First-principles data

At the r2SCAN level, the (001) surface of C49 HfSi2 [Cmcm] (ending in half a plane of HfSi2 over HfSi2) shows a surface energy of 1.57 J/m². According to r2SCAN, Mg at the Al position neighboring Ca at the Al position (Mg_{Al}–Ca_{Al}) in α-Al2O3 (remark: the host may rearrange around Ca_Al–Mg_Al(+1)) has a transition level above valence band (+1/0) of 0.04 eV. According to HSE06, the (001) surface plane of FeTaO4 [P2/c] (terminated by 2 O, with FeTa beneath, from the bulk band edges) has an electron affinity of 4.45 eV. According to r²SCAN+rVV10, FeVSe2 [P21/c] has a layer thickness between outermost nuclei of 4.03 Å, a layer spacing in the crystal of 6.61 Å and a shortest contact between layers of 3.73 Å. According to r2SCAN, the (131) surface plane of CaCuSn3 [Cmmm] (CuSn3-terminated, with 2 Ca beneath) has a work function of 3.98 eV. At the r2SCAN level, a Cu interstitial defect neighboring Ca at the Hf position (Cu_{i}–Ca_{Hf}) in monoclinic HfO2 [P21/c] shows a metastable transition level above valence band (-1/-2) of 4.46 eV and a metastable transition level above valence band (-2/-3) of 4.23 eV. According to r2SCAN, the (110) surface plane of SrAgZn [Imm2] (Sr-terminated, with Ag beneath and, on the other side, Ag-terminated, with Zn beneath) has a mean surface energy of 0.76 J/m² and a mean tensile surface stress averaged over directions of 0.5 N/m. According to HSE06, Ge at the Ga position neighboring Al at the Ga position (Ge_{Ga}–Al_{Ga}) in beta-Ga2O3 [C2/m] has a binding energy (positive if they attract) (Al_Ga(0) + Ge_Ga(+1) → Al_Ga–Ge_Ga(+1)) of 0.01 eV.